Relaxed structures from a DFT study of these cases:
- cleavage on the (100) plane of AlN (F-43m)
- the (100) surface of AlN (F-43m)

They can include metastable forms, forms that only their symmetry keeps from distorting, and reference structures, such as a clean host or a free molecule. Many lattices were held, and may come from another functional. Learned potentials proposed many of the starting structures, and made any amorphous part.

The crystal (AlN), relaxed in r2SCAN with the lattice free:
{"group": "F-43m", "cell": {"a": 4.367}, "sites": [["Al", "4a", 0, 0, 0], ["N", "4c", 0.25, 0.25, 0.25]]}

A slab (9 Al and 9 N atoms), relaxed in r2SCAN with the first 4 atoms held:
18
Lattice="3.0879 0 0 0 3.0879 0 0 0 31.1" pbc="T T F"
N 1.544 0 13.892
Al 1.544 1.544 14.984
N 0 1.544 16.076
Al 0 0 17.167
Al 1.544 1.544 6.214
N 0 1.544 7.34
Al 0 0 8.447
N 1.544 0 9.523
Al 1.544 1.544 10.629
N 0 1.544 11.707
Al 0 0 12.813
N 1.544 0 18.244
Al 1.544 1.544 19.351
N 0 1.544 20.427
Al 0 0 21.538
N 1.544 0 22.596
Al 1.544 1.544 23.717
N 0 1.544 24.656

A slab (9 Al and 9 N atoms, net moment 1.9 μB), relaxed in r2SCAN with the first 4 atoms held:
18
Lattice="3.0879 0 0 0 3.0879 0 0 0 31.1" pbc="T T F"
N 1.544 0 13.892
Al 1.544 1.544 14.984
N 3.087 1.544 16.076
Al 3.087 0 17.167
Al 1.544 1.544 6.237
N 3.087 1.544 7.345
Al 3.087 0 8.442
N 1.544 0 9.523
Al 1.544 1.544 10.627
N 3.087 1.544 11.707
Al 3.087 0 12.81
N 1.544 0 18.248
Al 1.544 1.544 19.351
N 3.087 1.544 20.432
Al 3.087 0 21.536
N 1.544 0.005 22.611
Al 1.544 1.54 23.734
N 3.087 1.756 24.662

The crystal (AlN), relaxed in PBEsol with the lattice free:
{"group": "F-43m", "cell": {"a": 4.379}, "sites": [["Al", "4a", 0, 0, 0], ["N", "4d", 0.25, 0.25, 0.75]]}

A slab (36 Al and 36 N atoms, net moment 7.7 μB), relaxed in r2SCAN with the first 16 atoms held:
72
Lattice="6.1758 0 0 0 6.1758 0 0 0 31.1" pbc="T T F"
N 1.544 0 13.892
N 4.631 0 13.892
N 1.544 3.088 13.892
N 4.631 3.088 13.892
Al 1.544 1.544 14.984
Al 4.631 1.544 14.984
Al 1.544 4.632 14.984
Al 4.631 4.632 14.984
N 0 1.544 16.076
N 3.087 1.544 16.076
N 0 4.632 16.076
N 3.087 4.632 16.076
Al 0 0 17.167
Al 3.087 0 17.167
Al 0 3.088 17.167
Al 3.087 3.088 17.167
Al 1.544 1.544 6.238
Al 4.631 1.544 6.238
Al 1.544 4.632 6.238
Al 4.631 4.632 6.238
N 0 1.544 7.346
N 3.087 1.544 7.346
N 0 4.632 7.346
N 3.087 4.632 7.346
Al 0 0 8.443
Al 3.087 0 8.443
Al 0 3.088 8.443
Al 3.087 3.088 8.443
N 1.544 0 9.524
N 4.631 0 9.524
N 1.544 3.088 9.524
N 4.631 3.088 9.524
Al 1.544 1.544 10.627
Al 4.631 1.544 10.627
Al 1.544 4.632 10.627
Al 4.631 4.632 10.627
N 0 1.544 11.707
N 3.087 1.544 11.707
N 0 4.632 11.707
N 3.087 4.632 11.707
Al 0 0 12.81
Al 3.087 0 12.81
Al 0 3.088 12.81
Al 3.087 3.088 12.81
N 1.544 0 18.248
N 4.631 0 18.248
N 1.544 3.088 18.248
N 4.631 3.088 18.248
Al 1.544 1.544 19.351
Al 4.631 1.544 19.351
Al 1.544 4.632 19.351
Al 4.631 4.632 19.351
N 0 1.544 20.431
N 3.087 1.544 20.431
N 0 4.632 20.431
N 3.087 4.632 20.431
Al 0 3.087 21.535
Al 3.087 3.087 21.535
Al 0 6.175 21.535
Al 3.087 6.175 21.535
N 1.544 0.004 22.611
N 4.631 0.004 22.611
N 1.544 3.092 22.611
N 4.631 3.092 22.611
Al 1.544 1.539 23.734
Al 4.631 1.539 23.734
Al 1.544 4.626 23.734
Al 4.631 4.626 23.734
N 0 1.755 24.66
N 3.087 1.755 24.66
N 0 4.843 24.66
N 3.087 4.843 24.66

A slab (18 Al and 18 N atoms, net moment 3.9 μB), relaxed in r2SCAN with the first 8 atoms held:
36
Lattice="0 3.0879 0 -6.1758 0 0 0 0 31.1" pbc="T T F"
N -4.632 0 13.892
N -1.544 0 13.892
Al -4.632 1.544 14.984
Al -1.544 1.544 14.984
N -3.088 1.544 16.076
N 0 1.544 16.076
Al -3.088 0 17.167
Al 0 0 17.167
Al -4.632 1.544 6.235
Al -1.544 1.544 6.235
N -3.088 1.544 7.345
N 0 1.544 7.345
Al -3.088 0 8.442
Al 0 0 8.442
N -4.632 0 9.524
N -1.544 0 9.524
Al -4.632 1.544 10.627
Al -1.544 1.544 10.627
N -3.088 1.544 11.707
N 0 1.544 11.707
Al -3.088 0 12.81
Al 0 0 12.81
N -4.632 0 18.248
N -1.544 0 18.248
Al -4.632 1.544 19.351
Al -1.544 1.544 19.351
N -3.088 1.544 20.431
N 0 1.544 20.431
Al -3.088 3.087 21.535
Al 0 3.087 21.535
N -4.632 0.004 22.61
N -1.544 0.004 22.61
Al -4.632 1.539 23.736
Al -1.544 1.539 23.736
N -3.088 1.762 24.661
N 0 1.762 24.661

A slab (18 Al and 18 N atoms), relaxed in r2SCAN with the first 10 atoms held:
36
Lattice="0 3.0879 0 -6.1758 0 0 0 0 32.2" pbc="T T F"
N -4.632 3.087 13.892
N -1.544 3.087 13.892
Al -4.632 1.543 14.984
Al -1.544 1.543 14.984
N -3.088 1.543 16.076
N 0 1.543 16.076
Al -3.088 3.087 17.167
Al 0 3.087 17.167
N -4.632 3.087 18.259
N -1.544 3.087 18.259
Al -4.443 1.543 6.618
N -3.493 3.087 6.762
N -6.063 1.543 7.353
Al -0.019 3.087 8.273
Al -3.109 3.087 8.51
N -1.555 3.087 9.479
N -4.622 3.087 9.573
Al -4.634 1.543 10.636
Al -1.542 1.543 10.604
N -3.074 1.543 11.714
N -0.013 1.543 11.705
Al -3.083 3.087 12.801
Al -0.005 3.087 12.802
Al -1.544 1.543 19.33
Al -4.632 1.543 19.375
N -3.052 1.543 20.442
N -0.037 1.543 20.442
Al -3 3.087 21.536
Al -0.09 3.087 21.536
N -4.633 3.087 22.445
N -1.545 3.087 22.772
Al -4.633 1.543 23.424
Al -1.545 1.543 24.01
N -5.914 1.543 24.833
N -3.352 1.543 24.833
Al -4.633 3.087 25.291

A slab (18 Al and 18 N atoms, net moment 4 μB), relaxed in r2SCAN with the first 8 atoms held:
36
Lattice="3.0879 0 0 0 6.1758 0 0 0 31.1" pbc="T T F"
N 1.544 0 13.892
N 1.544 3.088 13.892
Al 1.544 1.544 14.984
Al 1.544 4.632 14.984
N 3.087 1.544 16.076
N 3.087 4.632 16.076
Al 3.087 0 17.167
Al 3.087 3.088 17.167
Al 1.544 1.544 6.239
Al 1.544 4.632 6.239
N 3.087 1.544 7.346
N 3.087 4.632 7.346
Al 3.087 0 8.443
Al 3.087 3.088 8.443
N 1.544 0 9.523
N 1.544 3.088 9.523
Al 1.544 1.544 10.627
Al 1.544 4.632 10.627
N 3.087 1.544 11.707
N 3.087 4.632 11.707
Al 3.087 0 12.811
Al 3.087 3.088 12.811
N 1.544 0 18.247
N 1.544 3.088 18.247
Al 1.544 1.544 19.351
Al 1.544 4.632 19.351
N 3.087 1.544 20.431
N 3.087 4.632 20.431
Al 3.087 0 21.535
Al 3.087 3.088 21.535
N 1.544 0.005 22.61
N 1.544 3.093 22.61
Al 1.544 1.539 23.734
Al 1.544 4.627 23.734
N 3.087 1.757 24.66
N 3.087 4.845 24.66

A slab (18 Al and 18 N atoms), relaxed in r2SCAN with the first 8 atoms held:
36
Lattice="3.0879 0 0 0 6.1758 0 0 0 31.1" pbc="T T F"
N 1.544 0 13.892
N 1.544 3.088 13.892
Al 1.544 1.544 14.984
Al 1.544 4.632 14.984
N 0 1.544 16.076
N 0 4.632 16.076
Al 0 0 17.167
Al 0 3.088 17.167
Al 1.544 1.736 6.231
Al 1.544 4.44 6.231
N 0 1.536 7.342
N 0 4.64 7.342
Al 0 0 8.424
Al 0 3.088 8.449
N 1.544 0 9.521
N 1.544 3.088 9.529
Al 1.544 1.538 10.62
Al 1.544 4.638 10.62
N 0 1.544 11.708
N 0 4.633 11.708
Al 0 0 12.804
Al 0 3.088 12.803
N 1.544 0 18.233
N 1.544 3.088 18.279
Al 1.544 1.513 19.352
Al 1.544 4.663 19.352
N 0 1.482 20.438
N 0 4.694 20.438
Al 0 3.088 21.425
Al 0 0 21.635
N 1.544 3.088 22.409
N 1.544 0 22.845
Al 1.544 1.721 23.709
Al 1.544 4.455 23.709
N 0 2.392 24.553
N 0 3.785 24.553

A slab (18 Al and 18 N atoms, net moment 2 μB), relaxed in r2SCAN with the first 8 atoms held:
36
Lattice="3.0879 0 0 0 6.1758 0 0 0 31.1" pbc="T T F"
N 1.544 0 13.892
N 1.544 3.088 13.892
Al 1.544 1.544 14.984
Al 1.544 4.632 14.984
N 0 1.544 16.076
N 0 4.632 16.076
Al 0 0 17.167
Al 0 3.088 17.167
Al 1.544 1.751 6.261
Al 1.544 4.425 6.261
N 0 1.531 7.345
N 0 4.645 7.345
Al 0 0 8.422
Al 0 3.088 8.441
N 1.544 0 9.522
N 1.544 3.088 9.526
Al 1.544 1.539 10.617
Al 1.544 4.637 10.617
N 0 1.544 11.708
N 0 4.632 11.708
Al 0 0 12.801
Al 0 3.088 12.801
N 1.544 0 18.235
N 1.544 3.088 18.282
Al 1.544 1.512 19.352
Al 1.544 4.664 19.352
N 0 1.482 20.44
N 0 4.694 20.44
Al 0 3.088 21.421
Al 0 0 21.633
N 1.544 3.088 22.41
N 1.544 0 22.851
Al 1.544 1.728 23.719
Al 1.544 4.449 23.719
N 0 2.389 24.567
N 0 3.788 24.567

A slab (36 Al and 36 N atoms), relaxed in r2SCAN with the first 20 atoms held:
72
Lattice="6.1758 0 0 0 6.1758 0 0 0 32.2" pbc="T T F"
N 1.544 0 13.892
N 4.631 0 13.892
N 1.544 3.088 13.892
N 4.631 3.088 13.892
Al 1.544 1.544 14.984
Al 4.631 1.544 14.984
Al 1.544 4.631 14.984
Al 4.631 4.631 14.984
N 0 1.544 16.075
N 3.088 1.544 16.075
N 0 4.631 16.075
N 3.088 4.631 16.075
Al 0 0 17.167
Al 3.088 0 17.167
Al 0 3.088 17.167
Al 3.088 3.088 17.167
N 1.544 0 18.259
N 4.631 0 18.259
N 1.544 3.088 18.259
N 4.631 3.088 18.259
Al 1.355 1.54 6.614
Al 1.355 4.628 6.614
N 0.406 3.084 6.76
N 0.406 6.172 6.76
N 2.975 1.541 7.352
N 2.975 4.629 7.353
Al 3.106 3.085 8.272
Al 3.107 6.173 8.272
Al 0.022 3.085 8.507
Al 0.022 6.173 8.508
N 4.643 3.086 9.478
N 4.643 6.174 9.478
N 1.534 3.086 9.573
N 1.534 6.174 9.573
Al 1.546 1.542 10.635
Al 4.629 1.542 10.602
Al 1.546 4.63 10.635
Al 4.629 4.63 10.603
N 3.101 1.543 11.704
N 6.162 1.543 11.714
N 3.101 4.631 11.704
N 6.162 4.631 11.714
Al 3.093 3.087 12.8
Al 6.17 3.087 12.8
Al 3.093 6.175 12.8
Al 6.17 6.175 12.8
Al 1.544 1.549 19.351
Al 4.632 1.549 19.351
Al 1.544 4.626 19.351
Al 4.632 4.626 19.351
N 0 1.557 20.437
N 3.088 1.557 20.437
N 0.001 4.618 20.447
N 3.088 4.618 20.447
Al 0.001 3.09 21.549
Al 3.089 3.09 21.548
Al 0.002 6.173 21.516
Al 3.089 6.173 21.516
N 1.545 0.009 22.578
N 4.633 0.009 22.578
N 1.545 3.076 22.673
N 4.633 3.076 22.673
Al 1.546 1.521 23.643
Al 4.634 1.521 23.644
Al 1.546 4.612 23.879
Al 4.634 4.613 23.879
N 0.002 4.744 24.799
N 3.09 4.744 24.798
N 1.547 1.137 25.391
N 4.635 1.137 25.391
Al 0.003 0.188 25.537
Al 3.091 0.188 25.537
